DFT results

r2SCAN+rVV10 with HSE06 band edges run on BiInS3 (Pnma), Bi on In's site (remark: further charges may be stable) finished: (+2/+1) level relative to the valence band maximum = 0.35 eV, (+2/+1) level's depth below the conduction band minimum = 1.82 eV, (+1/0) level relative to the valence band maximum = 0.59 eV, (+1/0) level's depth below the conduction band minimum = 1.58 eV
r2SCAN run on Ti₆C₃N₂(131) surface (C2/m), outermost layer Ti₆C₃N₂, subsurface Ti₆C₃N₂ finished: γ_surf = 1.91 J m⁻²
HSE06 run on Al₂GeTe(001) surface (I-42d), outermost layer half a layer of Al, subsurface GeTe, from the bulk band edges finished: electron affinity χ = 3.61 eV
HSE06 run on Sr2NbN3 (C2/c), (010) surface, ending in 2 Sr over 2 N, from the bulk band edges finished: electron affinity χ = -0.45 eV
r2SCAN run on La₃Nb₈O₂₄(20-1) surface (C2/m), outermost layer half a layer of O, subsurface Nb₂O₂ finished: electron work function = 3.86 eV
HSE06 run on HfZrO4 (Pc), Ti on Hf's site next to Y on Hf's site, an ordered alloy (remark: the host may rearrange around Ti_Hf–Y_Hf(+1)) finished: magnetic moment (q = +1) = 2 μB
HSE06 run on thallium bismuth disulfide (TlBiS₂) (R-3m), Pb_Tl finished: (+1/0) level relative to the valence band maximum = 0.83 eV, (+1/0) level's depth below the conduction band minimum = 0.00 eV
r2SCAN with HSE06 band edges run on β-NaFeO2-type zinc germanium dinitride, V_Zn, in equilibrium with the phases into which the crystal would decompose finished: formation energy (E_F = E_g/2) = 4.73 eV
r2SCAN run on CaLa2TiO6 (P21/c), (10-1) surface, ending in O over O and O finished: O surface-atom displacement along the outward normal, referenced to the slab center = -0.30 Å
r2SCAN with HSE06 band edges run on YWN₃ (C2/c), W_N, site 8f at 0.13 0.24 0.15, in the growth that favours it most (remark: further charges may be stable) finished: formation energy (E_F = E_g/2) = 4.13 eV
r2SCAN run on β-Mn₃Al₉Si, neutral V_Al, site 12k at 0.2 0.41 0.56, Al-rich finished: formation energy = 1.38 eV
r2SCAN+rVV10 run on Zn₂SnSe₄(101) surface (I-42m), outermost layer Se, subsurface Zn, from the bulk band edges finished: electron affinity χ = 4.63 eV
r2SCAN with HSE06 band edges run on Mg3TeO6 (R3), Te on Mg's site, site 3a at 0 0 0.21, in the growth that favours it most (remark: further charges may be stable) finished: defect formation energy at the valence band maximum (q = +2) = -3.20 eV, defect formation energy at the valence band maximum (q = +1) = 0.69 eV, defect formation energy at the valence band maximum (q = 0) = 4.38 eV
HSE06 run on Cu2ZnGeSe2S2 (Pmn21), F on Se's site finished: (+1/-1) level relative to the valence band maximum = 0.91 eV, (+1/-1) level's depth below the conduction band minimum = 0.54 eV
r2SCAN run on half-Heusler YNiSb(100) surface, outermost layer half a layer of Ni, subsurface YSb finished: γ_surf = 1.29 J m⁻²
r2SCAN run on Ni₂Ta₉S₆ (P-62m) finished: formation energy = -0.84 eV/atom
r2SCAN with HSE06 band edges run on Sr₂TaN₃ (C2/c), Sr_Ta finished: ZPL position for hole capture by a center of charge -3 = 2.29 eV, reorganisation energy λ for hole capture by a centre of charge -3 = 0.55 eV, mean phonon energy E_ph for capture of a hole by the -3 charge state = 40 meV, lower bound on the electron–phonon coupling strength (Huang–Rhys S) for hole capture at defect charge -3 = 13.6, ΔE_b (classical, nonradiative hole capture, q = -3) = 1.37 eV, peak emission energy E_em for hole capture at charge -3 (if radiative) = 1.74 eV
r2SCAN run on Y₄GaCBi(001) surface (Cmcm), outermost layer half a layer of Y, subsurface Y₂GaCBi finished: mean of the two principal surface stresses (tension positive) = 0.3 N/m
HSE06 run on tungsten dinitride (WN₂) (Fd-3m), (100) surface, outermost layer half a layer of N, subsurface W, from the bulk band edges finished: electron affinity χ = 5.14 eV
r2SCAN run on tilasite (CaMg(AsO₄)F), (11-1) surface, outermost layer F, subsurface Mg, from the bulk band edges finished: electron affinity χ = 2.22 eV
r2SCAN+rVV10 run on AgMgGaSe₃(010) surface (Cm), outermost layer AgMgGaSe₃, subsurface AgMgGaSe₃, from the bulk band edges finished: IP = 5.34 eV
r2SCAN+rVV10 run on Nb₂PdS₆ (C2/m), dilute Cu impurity (remark: it replaces Pd) finished: ΔH_soln (at solute saturation) = 0.66 eV, volume change = -1.5 Å³ per solute atom, μ_solute = 0.1 μB
r2SCAN run on mercuric tungstate (HgWO₄) (C2/c), (001) surface, outermost layer half a layer of Hg, subsurface 2 O finished: γ_surf = 0.55 J m⁻²
r2SCAN run on tellurium(VI) oxide (TeO₃) (R-3c), (11-20) surface, outermost layer 2 O, subsurface O finished: γ_surf = 1.40 J m⁻²